Calculated properties

compound & symmetry & system & functional & remark & result \\
\hline
hafnon (HfSiO$_{4}$) & - & phosphorus on the silicon site complexed with phosphorus on the silicon site, charge +1, spin 1/2, about C1 symmetry, nucleus: P with 4 O at 1.54 Å, part of the defect, 3.47 Å from the atom with the most spin & DD-PBE0 on HSE06 geometries & this charge is never the stable one & net spin on the atom (in its Voronoi cell) 0.002 electrons \\
4H-SiC & P63mc & Tc on Si's site, 4H polytype, charge +1, spin 1, on the quasi-cubic site of Si, about C3v symmetry, nucleus: C with 4 Si at 1.89 to 1.92 Å, 3.08 Å from the atom with the most spin & r2SCAN on HSE06 geometries & - & net spin on the atom (in its Voronoi cell) -0.005 electrons \\
monoclinic HfO$_{2}$ & No. 14 & strontium on the hafnium site complexed with tungsten on the hafnium site, charge +1, spin 1/2, about C1 symmetry, nucleus: Hf with 7 O at 2.02 to 2.24 Å, 3.08 Å from the atom with the most spin & HSE & this charge is never the stable one & net spin on the atom (in its Voronoi cell) -0.005 electrons; net d spin on the atom (in its PAW sphere) -0.004 electrons \\
rutile SnO$_{2}$ & No. 136 & gold on the tin site, charge 0, spin 1/2, about C2h symmetry, nucleus: Sn with 6 O at 2.05 to 2.07 Å, 5.73 Å from the atom with the most spin, mean of 4 alike & DD-PBE0 on HSE06 geometries & - & net spin on the atom (in its Voronoi cell) 0.000 electrons \\
alpha-Al2O3 & R-3c & Hf on Al's site next to a vacancy of Al, charge -1, spin 1/2, about C1 symmetry, nucleus: Hf with 6 O at 1.89 to 2.23 Å, part of the defect, 7.06 Å from the atom with the most spin & DD-PBE0 on HSE06 geometries & - & net spin on the atom (in its Voronoi cell) 0.000 electrons \\
diamond-cubic Ge & - & nitrogen on a lattice site complexed with silicon on a lattice site, at the measured lattice, charge 0, spin 1/2, about Cs symmetry, nucleus: Si with 1 N at 1.80 Å and 3 Ge at 2.42 to 2.50 Å, part of the defect, 3.8 Å from the atom with the most spin & HSE & - & net spin on the atom (in its Voronoi cell) 0.011 electrons; net p spin on the atom (in its PAW sphere) 0.002 electrons; net d spin on the atom (in its PAW sphere) 0.001 electrons \\
HfZrO4 & Pc & Y on Hf's site next to interstitial H, polar orthorhombic phase, Hf and Zr in alternate (001) planes, charge -1, spin 1/2, about C1 symmetry, nucleus: Y with 7 O at 2.16 to 2.38 Å and 1 H at 2.41 Å, part of the defect, 3.39 Å from the atom with the most spin & HSE & this charge is never the stable one & net spin on the atom (in its Voronoi cell) 0.021 electrons; net p spin on the atom (in its PAW sphere) 0.003 electrons; net d spin on the atom (in its PAW sphere) 0.024 electrons; net f spin on the atom (in its PAW sphere) 0.003 electrons \\
zinc-blende InP & - & tin on the indium site complexed with a phosphorus vacancy defect, charge +1, spin 1/2, about Cs symmetry, nucleus: In with 4 P at 2.55 to 2.58 Å, 4.22 Å from the atom with the most spin, mean of 2 alike & HSE & this charge is never the stable one & net spin on the atom (in its Voronoi cell) 0.013 electrons; net s spin on the atom (in its PAW sphere) 0.004 electrons; net p spin on the atom (in its PAW sphere) 0.008 electrons; net d spin on the atom (in its PAW sphere) 0.002 electrons \\
3C-GaP & - & silicon on the gallium site complexed with a gallium vacancy defect, charge +1, spin 3/2, about Cs symmetry, nucleus: P with 4 Ga at 2.36 to 2.37 Å, 3.79 Å from the atom with the most spin & r2SCAN on HSE06 geometries & the ground state is unsure & net spin on the atom (in its Voronoi cell) 0.050 electrons \\
zircon-type ZrSiO$_{4}$ & - & aluminum on the silicon site, charge +1, spin 1, about C2 symmetry, nucleus: Zr with 8 O at 2.06 to 2.30 Å, 2.22 Å from the atom with the most spin, mean of 2 alike & DD-PBE0 on HSE06 geometries & a lower, rearranged state exists & net spin on the atom (in its Voronoi cell) -0.010 electrons \\
anatase TiO$_{2}$ & - & nitrogen on the oxygen site complexed with yttrium on the titanium site, charge +1, spin 1/2, about Cs symmetry, nucleus: Y with 5 O at 2.12 to 2.26 Å and 1 N at 2.42 Å, part of the defect, 2.42 Å from the atom with the most spin & HSE & - & net spin on the atom (in its Voronoi cell) 0.004 electrons; net s spin on the atom (in its PAW sphere) -0.001 electrons; net p spin on the atom (in its PAW sphere) -0.002 electrons; net d spin on the atom (in its PAW sphere) 0.002 electrons; net f spin on the atom (in its PAW sphere) 0.001 electrons \\
hexagonal La$_{2}$O$_{3}$ & - & fluorine on the oxygen site complexed with strontium on the lanthanum site, charge +1, spin 1/2, on the O site with 6 La at a mean 2.73 Å, about C1 symmetry, nucleus: La with 7 O at 2.31 to 2.81 Å, 2.81 Å from the atom with the most spin & HSE & a lower, rearranged state exists & net spin on the atom (in its Voronoi cell) -0.001 electrons; net p spin on the atom (in its PAW sphere) 0.002 electrons; net d spin on the atom (in its PAW sphere) -0.003 electrons; net f spin on the atom (in its PAW sphere) 0.001 electrons \\
diamond (C) & - & beryllium on a lattice site, charge +1, spin 3/2, about Td symmetry, nucleus: C with 4 C at 1.53 to 1.54 Å, 5.05 Å from the atom with the most spin, mean of 12 alike & r2SCAN on HSE06 geometries & - & net spin on the atom (in its Voronoi cell) 0.010 electrons \\
cubic Y$_{2}$O$_{3}$ & - & iron on the yttrium site, charge -2, spin 3/2, on the Y site with 6 O at a mean 2.28 Å, about C1 symmetry, nucleus: O with 4 Y at 2.22 to 2.29 Å, 3.72 Å from the atom with the most spin & r2SCAN on HSE06 geometries & - & net spin on the atom (in its Voronoi cell) -0.039 electrons \\
monoclinic ZrO2 & P21/c & N on O's site next to Ta on Zr's site, charge -1, spin 1/2, on the O site with 4 Zr at a mean 2.21 Å, about C1 symmetry, nucleus: Zr with 6 O at 2.08 to 2.29 Å and 1 N at 2.12 Å, 3.93 Å from the atom with the most spin & HSE & - & net spin on the atom (in its Voronoi cell) 0.025 electrons; net s spin on the atom (in its PAW sphere) 0.003 electrons; net d spin on the atom (in its PAW sphere) 0.020 electrons \\
Si-I & - & selenium on a lattice site complexed with zinc on a lattice site, charge +1, spin 1/2, about Cs symmetry, nucleus: Si with 4 Si at 2.36 to 2.37 Å, 3.82 Å from the atom with the most spin, mean of 2 alike & HSE & probably depends on the cell's size & net spin on the atom (in its Voronoi cell) 0.030 electrons; net s spin on the atom (in its PAW sphere) 0.001 electrons; net p spin on the atom (in its PAW sphere) 0.013 electrons; net d spin on the atom (in its PAW sphere) 0.001 electrons \\